| Compound | Symmetry | Case | Method | Remark | Result |
|---|---|---|---|---|---|
| MgFeF4(001) surface | C2/c, No. 15 | 7.1 Å film | BEEF-vdW | - | net magnetic moment μ 0.67 μ_B/atom |
| LiLaSn2(100) surface | Cmcm, No. 63 | 11.3 Å film | HSE03 | - | density of states N(E) averaged over approximately EF ± 0.2 eV 0.379 states/eV per atom |
| D022 MoNi3 | - | neutral missing Mo atom (V_Mo), 36-atom cell | MS1 | - | density of states N(E) averaged over approximately EF ± 0.4 eV 0.763 states/eV per atom |
| CoI3 | R-3, No. 148 | sheet, 1 layer | r²SCAN+rVV10 | - | directional harmonic mean hole mass ⟨1/mh*⟩⁻¹ 0.723 m₀ |
| Ba2LaNbO6 | C2/m, No. 12 | substitutional Te on the Nb site (Te_Nb), 1 in 4 | revPBE0 | - | computed widest band gap in the vicinity of the Fermi level 2.635 eV; computed HOMO-LUMO energy gap ΔEHL 1.308 eV; total magnetic moment per cell 1 μB; maximum atom-resolved spin moment 0.180 μB |
| Pt3Au(110) surface | Pmmm, No. 47 | 6.9 Å film | DFT (PBEsol) | - | computed Eg 0.00 eV |
| ordered Mg0.2Cd0.4Zn0.4Se(11-20) surface | R3m, No. 160 | 6.2 Å film | BLYP | doubtful: it includes the strain energy of another functional's geometry | surface energy 0.29 J/m^2 |
| MnAu5Cu2 | Pbam, No. 55 | neutral missing Mn atom (V_Mn), 32-atom cell | r2SCAN meta-GGA | - | average outward breathing displacement of the defect's nearest neighbours -0.041 angstrom; maximum change in position of a host atom 0.132 angstrom |
| In4AlP4Sb | Imm2 | (010) surface, 8.4 Å film | PET-OMat-S (machine-learned potential) | - | surface energy 0.51 J/m^2 |
| Hf6ZrTi2(10-10) surface | P6/mmm, No. 191 | 4.2 Å film | r2SCAN meta-GGA | - | surface energy 2.16 J/m^2 |
| CaRuRhAs2(100) surface | I-4m2, No. 119 | 8.2 Å film | r2SCAN meta-GGA | - | density of states N(E) averaged over approximately EF ± 0.2 eV 0.493 states/eV per atom |
| Ba2CuTeO6 | I4/mmm, No. 139 | neutral H interstitial (H_i), 30-atom cell | r2SCAN meta-GGA | - | density of states N(E) averaged over approximately EF ± 0.4 eV 0.138 states/eV per atom; electron spin polarization in an energy window around EF -48.21 %; total magnetic moment per cell 1.543 μB; maximum atom-resolved spin moment 0.558 μB |
| V5Cu(010) surface | Cmmm, No. 65 | 6.0 Å film | MACE-MPA-0 (machine-learned potential) | - | surface energy 2.56 J/m^2 |
| anti-K2NiF4-type K4OBr2 | - | substitutional S on the Br site (S_Br), 1 in 10 | TASK | - | total magnetic moment per cell 1 μB; maximum atom-resolved spin moment 0.177 μB |
| Cd5Hg3O8 | P1 | - | rev-vdW-DF2 | - | ΔE_mix vs. Pnma HgO and Pnma CdO 14.85 meV per atom |
| Cs3Rb2CuBiSb | R3m | - | r2SCAN meta-GGA | - | electron effective mass m* 0.20 m₀ |
| ordered Ga0.6Al0.4P0.4As0.6 | C2, No. 5 | substitutional Cd on the Ga site (Cd_Ga) (next to 3 As and 1 P), 1 in 9 | HSE06 hybrid DFT | - | computed widest band gap in the vicinity of the Fermi level 2.011 eV; computed HOMO-LUMO energy gap ΔEHL 0.000 eV |
| Mg3Nb2O7F | P1, No. 1 | close pair | GW (G0W0@r²SCAN) | - | computed widest band gap in the vicinity of the Fermi level 3.157 eV; computed HOMO-LUMO energy gap ΔEHL 2.335 eV |
| CdAt3 | C2, No. 5 | neutral missing At atom (V_At) (site 3 of 4), 32-atom cell, Cd-rich | DFT (PBEsol) | - | energy of formation 1.48 eV |
| Rb2PdAgF6 | I4/mmm, No. 139 | neutral missing F atom (V_F) (site 2 of 2), 30-atom cell | DFT (PBEsol) | - | density of states N(E) averaged over approximately EF ± 0.4 eV 0.236 states/eV per atom |
| Ta5AlSi2 | I4/mcm | neutral Ta-on-Al antisite, 32-atom cell, from the pure elements | DFT (PBEsol) | - | energy of formation 2.59 eV |
| MgCd2Te3(110) surface | Cmc21, No. 36 | 9.0 Å film | HSE06 hybrid DFT | - | mean nearest-neighbour (NN) spacing 2.759 angstrom; vertical distance between the film's topmost and bottommost nuclei 8.487 angstrom; smallest interatomic separation 2.719 angstrom |
| RhIr2Te6 | C2/m, No. 12 | substitutional Bi on the Te site (Bi_Te) (next to 3 Ir), 2.78% Bi | DFT (PBEsol) | - | density of states N(E) averaged over approximately EF ± 0.4 eV 0.302 states/eV per atom |
| MgCuAs | P3m1, No. 156 | - | r2SCAN meta-GGA | - | formation energy -0.40 eV/atom |